Calculated properties

LAK on r²SCAN geometries predicts that an O atom (bonded to 1 In, 1 Ga and 1 Zn; 3.28 Å from the defect) at interstitial H (charge -1; as a hydroxyl; nearest metals Ga at 2.3 Å, Zn at 2.6 Å, Ga at 2.6 Å, In at 2.8 Å and Zn at 2.9 Å) in amorphous indium gallium zinc oxide with an atomic ratio of In:Ga:Zn = 1:4:1 (remark: such values missed their lab check; a learned potential made the glass; metals trap two of the electrons, and in HSE06 such forms are almost never as stable as charge +1; includes a lasting rearrangement of the glass) has a ¹⁷O quadrupole coupling constant (C_Q) of 5.06 MHz.
r²SCAN with HSE06 band edges predicts that a palladium-on-hafnium substitution (PdHf) in HZO (space group #4) (alloy with ordered site occupancies) (remark: less sure for a partly filled d or f shell; the host's gap may be too narrow) has a trap level E_t − E_v (2-/3-) of 3.83 eV, a trap depth E_c − E_t (2-/3-) of 1.87 eV, a trap level E_t − E_v (3-/4-) of 4.16 eV and a trap depth E_c − E_t (3-/4-) of 1.55 eV.
PBEsol predicts that AlP (space group F-43m) (in shear on (111) along [11-2], other stresses relaxed) (remark: the same calculation in r2SCAN missed its lab check; another distortion may set in much earlier) has an ideal shear strength (ISS) taken as the first peak in true stress of 5.61 GPa.
rev-vdW-DF2//r²SCAN+rVV10 predicts that the reaction O-GaMe2* + H2O2 → O-GaMe(OMe)* + H2O (oxidant's insertion; following O-H* + GaMe3 → O-GaMe2* + CH4; the grafted Ga is bonded to one O and one OH of the surface) on hydroxylated β-Ga2O3(010) with 5.8 terminal and 5.8 bridging OH/nm² (surface supercell of 1.37 nm²) (remark: not checked against measurements) has an activation barrier from the adsorbed state of 0.83 eV, a transition state energy with respect to the isolated reactants of -0.04 eV and an E_b,rev referenced to the adsorbed products of 4.45 eV.
rev-vdW-DF2 gives the reaction Ru(chd)(CO)3* → Ru(cyclo[CH2CHCHCHCHCH])(CO)3* + H* on Ru(10-15) precovered with 5.9 CO per nm² (1.69 nm² cell, chd: 1,3-cyclohexadiene) (remark: this method missed its lab check on clean surfaces' barriers; the barrier may be far too high, as the path may not begin at the reactant's lowest pose) an intrinsic activation energy of the surface step, from the adsorbed reactant of 1.65 eV.
r2SCAN predicts that brittle cleavage on a (111) plane containing an interstitial boron layer in rhodium metal (space group #225) (Γ_B = 4.0 nm⁻² (1 per 4 primitive 2D cells), cell charge q = 0, cleaved between atomic planes spaced by 2.19 Å) (remark: r2SCAN probably overstates the clean faces' magnetism) has an energy per unit area to pull the two half-crystals rigidly apart by 0.25 Å of 0.407 J/m2, an energy per unit area to pull the two half-crystals rigidly apart by 0.45 Å of 1.023 J/m2, an energy per unit area to pull the two half-crystals rigidly apart by 0.53 Å of 1.290 J/m2, an energy per unit area to pull the two half-crystals rigidly apart by 0.65 Å of 1.690 J/m2, an energy per unit area to pull the two half-crystals rigidly apart by 0.9 Å of 2.457 J/m2 and an energy per unit area to pull the two half-crystals rigidly apart by 1.4 Å of 3.545 J/m2.
r2SCAN predicts that a free-standing 0.64 nm diameter [001] nanowire of Ta2Si (space group I4/mcm) (10 atoms per repeat, as Ta6Si4, 300 K, current along the wire) (remark: not checked against measurements; magnetic here, unlike the bulk, perhaps spuriously; functionals differ widely on its moments; gapped, so only thermal carriers conduct and the value is very unsure) has a G_ball of 0.0025 G₀, an area-specific ballistic conductance G_bal/A of 0.0006 ×10¹⁵ S/m², an area-normalized ballistic conductance relative to bulk of 0.0012 and a (σ/τ)/(σ/τ)_bulk at equal constant τ of 0.0004.
G0W0@ωB97X-D3(BJ)//ωB97X-D3(BJ) gives gaseous SiCl3(OH) (name: trichloro(hydroxy)silane) (remark: not checked against measurements) an ionization energy of occupied level 11, counted from the highest, degenerate levels grouped of 25.7 eV, an ionization energy of occupied level 12, counted from the highest, degenerate levels grouped of 26.6 eV and an ionization energy of occupied level 13, counted from the highest, degenerate levels grouped of 32.7 eV.
r²SCAN+rVV10//rev-vdW-DF2 gives CH2C(O)CHC(O)O* dissociation to CH2C(O)CHCO* + O* at the (111) surface of platinum (remark: the same calculation in rev-vdW-DF2 missed its lab check) an intrinsic activation energy of the surface step, from the adsorbed reactant of 1.21 eV.
r²SCAN molecular dynamics gives the recoil ejection of Si from the surface of Si(100)-(2×1) with Cl-saturated dimers (1 Cl on each dimer Si) (single MD trajectory, 13.44 eV outward normal recoil of Si (4 Si-Si surface bonds, depth 3.15 Å below the top atom), cell area 1.18 nm², 0 K) an outward z-displacement of Si at time 59.55 fs of 3.52 angstrom, an outward z-displacement of Si at time 75.25 fs of 4.02 angstrom, an outward z-displacement of Si at time 93.17 fs of 4.53 angstrom, an outward z-displacement of Si at time 114.98 fs of 5.03 angstrom, an outward z-displacement of Si at time 142.18 fs of 5.55 angstrom and an outward z-displacement of Si at time 170.3 fs of 6.03 angstrom.
HSE06 predicts that the zirconium–tantalum complex (ZrHf–TaHf) in monoclinic hafnia (charge 0, spin 1/2, about C1 symmetry, nucleus: Zr with 7 O at 2.04 to 2.28 Å, part of the defect, 3.4 Å from the atom with the most spin) (remark: hardly checked against measurements for such a metal; the isotropic part is numerically unsure by about 3 MHz; the isotropic part lacks core polarization) has a zirconium-91 principal hyperfine coupling (smallest in magnitude) of 2.88 MHz, an intermediate-magnitude principal value of the ⁹¹Zr hyperfine tensor of 3.32 MHz and a largest-magnitude principal value of the ⁹¹Zr hyperfine tensor of 4.58 MHz.
rev-vdW-DF2//r²SCAN+rVV10 predicts that the ligand transfer F* + CF3COOH → CF3COO* + HF, which hands CF3COO to a top Zn atom (originally bonded to 4 F and 1 O) on fluorine-passivated wurtzite ZnO(10-10) with 11.9 fluorine atoms per nm² (cell area 1.34 nm²) (remark: r2SCAN+rVV10 missed its lab check on barriers; a lower path may exist; the barrier may be largely the molecule's release from another site; the product has a lower form; the saddle may be that of another motion; the surface is metastable, as it has a lower form) has an overall barrier including desorption (largest rise from any state to a later one) of 0.76 eV.
HSE06-D3(BJ)//r²SCAN+rVV10 predicts that the reaction Sc* + F* + Htfac(g) → Sc(tfac)* + HF(g) (tfac = trifluoroacetylacetonate) at a top Sc atom (originally bonded to 5 F) on ScF3(100), fivefold site (cell area 1.62 nm²) (remark: not checked against measurements; includes a rearrangement of the surface) has a ligand uptake energy (negative = exothermic) of -0.99 eV.
ωB97X-D3(BJ) gives the oxidative addition reaction [Rh(acac)] + SiHCl3 → [RhH(SiCl3)(acac)] in the gas phase (acac: acetylacetonate) (remark: the bond is only partly broken in the product) a r_Si–H (broken bond, product geometry) of 1.81 angstrom, a MBO(Si···H) for the cleaved bond in the product of 0.39, a distance between the newly bonded Rh and Si atoms in the product of 2.15 angstrom, a Mayer bond order of the new Rh-Si bond in the product of 1.05, a distance between the newly bonded Rh and H atoms in the product of 1.60 angstrom and a Mayer bond order of the new Rh-H bond in the product of 0.58.
optB86b-vdW on r²SCAN geometries predicts that vacancy-mediated germanium diffusion in titanium disilicide (space group #63) (on the Si site, paired with a V_Si, axes a < c < b) (remark: the same calculation in r2SCAN missed its lab check) has an activation energy for diffusion with a frozen-in vacancy concentration of 0.64 eV.
optB88-vdW//rev-vdW-DF2 predicts that the reaction Pt(CH3)3(Cp)* → Pt(CH3)3* + (Cp)* on Si-terminated PtSi(011) (axes b < a < c) precovered with 3.8 N(CH3)2 per nm² (A = 1.58 nm²) (remark: the same calculation in rev-vdW-DF2 missed its lab check on clean surfaces' barriers; the clean surface's value is doubtful; DFT didn't follow the whole path; it binds differently on the clean surface) has a change in transition-state energy from the clean surface, with both energies relative to the gas of 0.74 eV.